Calculations on La3GdO4Cl4 (Pmm2) with r²SCAN yield a net magnetization of 0.0 μ_B/atom. Calculations on CoMn3Pt12 (No. 123) with r²SCAN yield a net magnetization of 1.1 μ_B/atom.